Q: What does DFT-PBE give for the MnCrGe2 (110) surface (Fm-3m) (4.1-Å-thick slab) (remark: doubtful: it includes the strain energy of another functional's geometry)?
A: The surface energy γ is 0.33 J m⁻².

Experimentally, MoS2 (P63/mmc) has an electron affinity of 4 eV.
Task: estimate the HSE06@PBE result for a freestanding sheet of 3R-MoS2 (3-layer stack) (remark: doubtful).
Answer: electron affinity (EA) 3.98 eV

Task: estimate the DFT-PBEsol result for the (100) surface of TaGa3 (I4/mmm) (3.8 Å film).
Answer: surface energy γ 1.79 J m⁻²

In the lab, Ga0.75Al0.25As (alloy, F-43m) shows a band gap of 1.81 eV (film, 300 K, direct, reflectivity).
Q: What does AM05 give for the Hg_Ga defect (site 2 of 2) in ordered Ga0.75Al0.25As (P-4m2) (doped at 1 in 12, biaxially strained by +1% in the (001) plane)?
A: The calculated largest energy gap near the Fermi level is 0.566 eV and the calculated electronic gap between occupied and empty levels is 0.000 eV.

Task: estimate the DFT (LDA) result for HfTiBN (R3m).
Answer: average DOS within approximately ±0.4 eV of the Fermi level 0.259 states/eV per atom

Task: estimate the PET-OMAD-S (machine-learned potential) result for a neutral S vacancy in Cd2STe (P3m1) (under -0.75% of biaxial strain in the (0001) plane (on the ordered crystal's own axes), 36-atom cell, from the pure elements).
Answer: E_form 2.54 eV

In the lab, AgI (F-43m) shows a band gap of 2.8 eV (zincblende).
Task: estimate the HSE06@PBE result for AgI (F-43m).
Answer: calculated E_g 2.44 eV

Q: What does revPBE give for As substituting for S in InTaS2Se2 (P21/c) (25% As) (remark: doubtful: the average over energy may be far from the value at the Fermi level itself, and can even change the other way)?
A: The average DOS within approximately ±0.4 eV of the Fermi level is 0.338 states/eV per atom.

Task: estimate the PBE+D3(BJ) result for the Sb_Ti defect (site 2 of 2) in ordered Hf0.2Ti0.8Se2 (P-3m1) (1 of 12 replaced).
Answer: a 3.577 Å, c 29.36 Å, average distance from the dopant site to its 6 nearest neighbors 2.730 Å and relative variation of the volume per atom 2.189 %

Experimentally, Pb0.8Sn0.2Te (alloy, Fm-3m) has a band gap of 0.21 eV (300 K, p-type, near-surface region, from extrapolation of capacitance curve, electrolyte capacitance-voltage).
Q: What does DFT-r2SCAN give for the Pb4SnTe5 (11-20) surface (R-3m) (4.5-Å-thick slab)?
A: The calculated E_g is 1.29 eV.

Q: What does DFT-r2SCAN give for ordered Zn0.75Cd0.25Ge0.5Si0.5O3 (P1)?
A: The theoretical density is 6.430 g/cc, the average distance from each atom to its closest neighbor is 1.860 Å, the a is 4.975 Å, the unit cell dimension b is 5.045 Å, the c is 7.223 Å and the average distance between Zn and its 4 nearest neighbours is 2.074 Å.

Task: estimate the DFT-r2SCAN result for the CoCuSi4 (11-20) surface (R-3m) (5.8-Å-thick slab).
Answer: average DOS within approximately ±0.2 eV of the Fermi level 0.450 states/eV per atom

Q: What does DFT-PBEsol give for the Zn2NCl (100) surface (Pna2_1) (9.1-Å-thick slab)?
A: The IP is 5.77 eV.

When SiO2 (amorphous) is measured, the ionisation energy is 9.4 eV.
Task: estimate the DFT-PBEsol result for the (001) surface of low cristobalite (SiO2) (10.6-Å-thick slab).
Answer: IP 8.08 eV

Experimentally, bulk Cs2O (R-3m) has a band gap of 2.0 eV.
Q: What does DFT-r2SCAN give for the Cs2O (11-20) surface (R-3m) (12.8-Å-thick slab)?
A: The calculated E_g is 0.81 eV.

Task: estimate the DFT-PBEsol result for TiNbSi4 (F222).
Answer: average DOS within approximately ±0.2 eV of the Fermi level 0.256 states/eV per atom